DFT results

Sc2GeO5 [C2/c] (uniaxial strain ε = +2% along [010]) was studied in GGA-PBEsol, where its ε(0) equals 12.

AlCr4Mo [F-43m] was studied in RPA@r²SCAN, where its formation energy per atom equals 0.0 eV per atom.

CBrN [R3m] was studied in rVV10, where its elastic stiffness c13 equals 2.15 GPa, its elastic stiffness c33 equals 104.4 GPa, its elastic stiffness c44 equals 2.54 GPa and its Voigt-Reuss-Hill Poisson ratio ν_VRH equals 0.287.

Within GGA-PBEsol, NiPtMn2N [P4/mmm] (at a pressure of 10 GPa) is found to have an elastic stiffness c13 of 178.1 GPa, an elastic stiffness c33 of 477.3 GPa, an elastic stiffness c44 of 96.12 GPa, a highest spin magnetic moment among all atomic sites of 2.312 μB, a Voigt-Reuss-Hill Poisson ratio ν_VRH of 0.317 and a polycrystalline longitudinal elastic wave velocity v_l of 5.575 km/s.

Within PET-OMat-S (machine-learned potential), GaHg2CuSe4 [Aem2] is found to have a Hill-averaged shear modulus G_H of 18.71 GPa, an E_Hill of 49.80 GPa, a highest zone-center phonon frequency of the computed cell of 230.7 cm^-1, a total-energy difference E − E(ordered I-4) of 5.851 meV atom⁻¹, a Voigt-Reuss-Hill Poisson ratio ν_VRH of 0.331 and a polycrystalline longitudinal elastic wave velocity v_l of 3.324 km/s.

Ga5CoLu [P4/mmm] (uniaxial strain ε = -1.6% along [110]) was studied in r²SCAN, where its cell volume per atom equals 16 Å^3/atom.

Within HSE, SnNiLuLi [F-43m] (remark: doubtful: it includes the strain energy of another functional's geometry) is found to have a formation energy per atom of -0.6 eV per atom.

Al6PtNiRh4 [C2/m] was studied in r²SCAN, where its formation energy per atom equals -1.0 eV per atom.